Simulation summary

With PBE+D3(BJ), we obtain for a phosphorus-for-sulfur substitution (PS) (site 3 of 4) in Sn$_{2}$S$_{2}$SeTe in P3m1, trigonal (1 in 12) a unit-cell parameter a of 3.787 Å, a lattice constant c of 24.14 Å, an average nearest-neighbor distance at the 3-coordinate dopant site of 2.595 Å and a change in average atomic volume of -0.513 %.
With PBE+D3(BJ), we obtain for BiSbS$_{2}$Te in P2/m, monoclinic a ΔE$_{f}$ of -0.27 eV/atom.
Calculations on a sheet of GaNbS2Se2 in Pm (1 layer) with r2SCAN+D3(BJ) yield a cleavage energy E$_{cl}$ of 0.34 J m-2.
Calculations on SnGe$_{2}$O$_{6}$ in C2, monoclinic with MACE-MPA-0 (machine-learned potential) yield a volume per atom of 21.2 Å^3/atom.